rev-vdW-DF2 run on IrCl3* + SiCl3* → IrCl2* + SiCl4* on the Si-terminated IrSi(011) surface (b < a < c) (remark: the barrier may be far too high, as the path may not begin at the reactant's lowest pose; the path may not begin at the reactant's pose; further bonds break past the saddle) finished: Ir-Cl distance in the transition state (breaking bond) = 2.61 Å, Cl-Si distance in the transition state (forming bond) = 2.52 Å, magnitude of the transition state's imaginary frequency (rigid slab) = 85 cm-1, net Bader charge on the adsorbate in the transition state = -2.00 e, zero-point correction to the forward barrier = -0.01 eV